Within B3LYP-D4/C-PCM with no outer waters, aqueous [PO3(OH)]²⁻ (tetrahedral, singlet) is found to have a bond length from P to oxo of 1.526 Å and a bond length from P to hydroxide of 1.671 Å.
aqueous [PO(OH)3] (tetrahedral, singlet) was studied in B3LYP-D4/C-PCM with no outer waters, where its bond length from P to oxo equals 1.471 Å, its shortest bond length from P to hydroxide equals 1.580 Å and its longest bond length from P to hydroxide equals 1.585 Å.